GaN(10-10) slab, initially bare, with Cl surface coverage of 4.1 atoms per square nanometre, cell area 0.99 nm² / r²SCAN+rVV10 (remark: from a provisional projection) / initial-state average ICOHP of the back bonds to N left unbroken, for surface Ga that gains 1 added Cl neighbours -6.69 eV / post-modification mean ICOHP of surviving back bonds to N at surface Ga bonded to 1 added Cl -5.30 eV